Q: What does r2SCAN+rVV10 give for C30H24N10O2 (P-1)?
A: The mean Bader effective charge QB of C is 0.31 e, the mean Bader effective charge QB of H is 0.16 e, the mean Bader effective charge QB of O is -1.23 e and the mean Bader effective charge QB of N is -1.08 e.

Q: What does r2SCAN give for Co2ZrHf (P4/mmm)?
A: The saturation magnetisation μ_0M_s is 0.35 T and the spin polarization at EF is 59 %.

Task: estimate the r2SCAN result for Zn2Pt2LaSr (P-3m1).
Answer: bulk modulus B 71 GPa

Q: What does r2SCAN give for RuSi (ruthenium monosilicide) (P21/c)?
A: The real part of the dielectric function at 633 nm is 14 and the imaginary part of the dielectric function at 633 nm is 13.